DFT results

fluorite CaF2, (V_F–V_Ca) defect complex, charge -1, atom: Ca with 8 F at 2.25 to 2.42 Å, 3.8 Å from the defect
functional: PBEsol ΔSCF on r²SCAN geometries
remark: such values missed their lab check, which had only other elements
change in calcium 2p binding energy from its perfect-crystal value: -0.69 eV